Simulation summary

According to r2SCAN meta-GGA, GaZr4Se8 (space group R-3m) has a formation energy per atom of -1.4 eV/atom.